Calculated properties

| Crystal | Space group | System | Functional | Result |
|---|---|---|---|---|
| ordered SrTe0.5S0.5 | R-3m, rhombohedral | - | HSE06 | calculated band gap 2.4 eV |
| PbPd2O2 | C2/c | no spin | r²SCAN | density 9.82 g/cm³; cohesive energy 3.99 eV/atom; states at Fermi level 0.10 per eV per atom |
| Ti3Ru4Rh2Sb3 | P-3m1, trigonal | - | r²SCAN | calculated band gap 0.0 eV |
| Na2Hg2S3 | I213 | - | HSE06 | calculated band gap 2.3 eV |